DFT results

| Crystal | Symmetry | Case | Theory | Remark | Result |
|---|---|---|---|---|---|
| HfPt₂S₂Se₄ | #156 | - | revM06 | - | calculated largest spacing between adjacent energy levels near the Fermi level 2.120 eV; calculated electronic gap between occupied and empty levels 2.120 eV |
| LiLa₂O₃H(010) | #71 | 5.6 Å slab | HSE06 | - | E_vac − E_CBM 1.47 eV |
| Pd₆Au₅Al(001) | #71 | 12.4 Å slab | PBEsol | - | electronic density of states near the Fermi level (within about 0.2 eV) 0.484 states/eV per atom |
| Ti₅CuSb₂ | #15 | neutral titanium vacancy (V_Ti) (15-fold site), 32 atoms/cell | r2SCAN | - | average outward displacement of the defect's nearest neighbors 0.007 Å; maximum host-atom displacement 0.115 Å |
| Fr₆H₂Br₃F | #8 | - | HSE06 | - | calculated bandgap energy 3.41 eV |
| La₈Zn | - | (110) surface slab, slab thickness ca. 8 Å, Miller indices {100} referred to the underlying cubic lattice | PBEsol | - | WF 2.98 eV |
| PdGeTe | #198 | neutral palladium-on-tellurium antisite defect (Pd_Te), 24 atoms/cell | r2SCAN | - | electronic density of states near the Fermi level (within about 0.4 eV) 0.372 states/eV per atom |
| In₄GaAs₄Sb(100) | #44 | 8.6 Å slab | HSE06 | - | ionization energy 5.04 eV |
| ordered SnS₁.₅Se₀.₅ | #156 | neutral selenium vacancy (V_Se), 24-atom host supercell, chemical potentials taken from the elemental phases | rev-vdW-DF2 | - | E_f 1.23 eV |
| Co₄Cu(101̄1) | #166 | 8.5 Å slab | r2SCAN | - | electronic density of states near the Fermi level (within about 0.2 eV) 0.692 states/eV per atom; spin polarization P close to the Fermi level -59.22 %; largest atomic spin magnetic moment 2.072 μB |
| RbCdIrCl₆(112̄0) | #149 | 13.0 Å slab | r²SCAN+rVV10 | - | ionization energy 6.49 eV |
| InSbTe₂ | #160 | bismuth atom occupying a tellurium lattice site (Bi_Te) (site 1 of 2), 1 of 14 replaced | LDA | doubtful: it includes the strain energy of another functional's geometry | substitution energy 0.25 eV |